First-principles data

r2SCAN+rVV10 run on OH-terminated α-cristobalite SiO2(101) with 4.9 single Si-OH groups per nm², band of the torsion of OH bonded to Si (one mode per cell) at the reacting site before the step Hf-O-H* + ZrCl4 → Hf-O-ZrCl3* + HCl (earlier: HfCl4 binds at O-H and loses Cl as HCl, then H2O replaces the grafted group's Cl with OH, releasing HCl (three times)), cell area 1.6 nm² finished: participation of the named motion in the band = 76 %